IrLaGe (space group I41md) | SevenNet-l3i5 (machine-learned potential) | E_f: -0.87 eV/atom
ScLuO3 (space group R3m) | PBE | reciprocal of the direction-averaged inverse hole effective mass: 0.898 m_0
TaTiSr2O6 (space group P4/mmm), ε = +3% along [100], all other strain components zero | PBE+rVV10L | calculated band gap: 0.00 eV
ordered Ge0.4Si0.6 (space group Cm), at 3 gigapascals | HSE06 | calculated band gap: 1.08 eV